r2SCAN predicts that the Hf vacancy neighboring the O vacancy in ferroelectric orthorhombic hafnium(IV) oxide (lowest-energy structure taken separately for each charge) (remark: not checked against measurements) has a lowest diagonal component of the elastic dipole tensor in its principal axes, for charge state -2 and a Fermi level at the valence band edge (positive if it swells the crystal) of 1.7 eV, a middle of the three eigenvalues of the elastic dipole P, charge state q = -2, Fermi level pinned at the VBM, P > 0 for expansion of 7.8 eV and a P_1 in the -2 charge state for E_F = E_v (elastic dipole principal values ordered P_1 ≥ P_2 ≥ P_3, positive for dilatation of the crystal) of 14.9 eV.
DD-r²SCAN predicts that O at an interstitial site in 4H-carborundum (lowest-energy structure taken separately for each charge) (remark: not checked against measurements) has a lowest diagonal component of the elastic dipole tensor in its principal axes, for charge state -2 and a Fermi level at the valence band edge (positive if it swells the crystal) of 11.3 eV, a middle of the three eigenvalues of the elastic dipole P, charge state q = -2, Fermi level pinned at the VBM, P > 0 for expansion of 11.3 eV and a P_1 in the -2 charge state for E_F = E_v (elastic dipole principal values ordered P_1 ≥ P_2 ≥ P_3, positive for dilatation of the crystal) of 22.2 eV.